Computed values

## Co2GeAs (P2_1/c)
DFT-PBEsol results
bulk modulus: 182 GPa

## BiSb3Te6 (R3m)
AMSET without the carriers' screening of phonons (r2SCAN's bands fitted to HSE06's, with spin-orbit coupling) results
μn at 600 K from AMSET: 110 cm² V⁻¹ s⁻¹
AMSET power factor at 600 K and optimal electron doping: 20.8 μW/(cm K²)
AMSET-predicted Seebeck coefficient α at 600 K for 10¹⁹ cm⁻³ electron doping: -33 μV K⁻¹
AMSET electron mobility along the second-best axis at 600 K: 127 cm² V⁻¹ s⁻¹
polar optical phonon scattering rate of electrons in the pure crystal at 600 K: 66.7 per ps
relative contribution of polar optical phonons to electron scattering in the pure crystal at 600 K: 87 %

## Mn2BeB2 (Cmmm)
DFT (r2SCAN) results
modulus of rigidity (G): 165 GPa
modulus of elasticity: 366 GPa

## Cr3Rh7 (C2/m), (40-1) surface
DFT (r2SCAN) results
vacuum work function: 4.5 eV